Within HSE06+BSE, SiGe3O8 [P-4, #81] is found to have a lowest direct exciton binding energy of 1.390 eV, an energy of the first bright exciton of 4.801 eV and a n_BSE(589 nm) of 1.664. Within GGA-PBEsol, Sc4CS2 [Cmmm, #65] (at the lattice parameters of Y4CS2) is found to have a density of states within about 0.2 eV of the Fermi energy of 0.770 states/eV per atom.